Simulation summary

When a Zn atom (bonded to 5 O; to 4 O without the defect; 3.92 Å from the defect) at interstitial H (charge -1; as a hydroxyl; nearest metals Zn at 2.4 Å, Zn at 2.4 Å, Zn at 2.5 Å, In at 2.7 Å and Ga at 2.8 Å) in a-InGaZnO4 is calculated with r2SCAN (remark: such values missed their lab check; a learned potential made the glass; metals trap two of the electrons, and in HSE06 such forms are almost never as stable as charge +1; includes a lasting rearrangement of the glass), the C_Q (e²qQ/h) of ⁶⁷Zn is 26.7 MHz and the electric field gradient asymmetry parameter is 0.44.